rSCAN run on Cu3Au-type Rh3Hf, at 20 gigapascals finished: DOS within ~0.2 eV of E_F = 0.714 states/eV per atom, mean carrier speed at the Fermi energy = 5.131 10⁵ m/s
rev-vdW-DF2 run on Ga3InTe4 [P3m1] finished: cell volume per atom = 31.9 Å³/atom
DFT (PBEsol) run on Sr2CaTi3O9 [P4/mmm], at 4.5 GPa finished: cell volume per atom = 11.4 Å³/atom
PBE+U run on K14Fe2O9 [P1] finished: unit-cell edge length a = 7.805 Å, unit-cell parameter b = 7.818 Å, unit-cell edge length c = 10.77 Å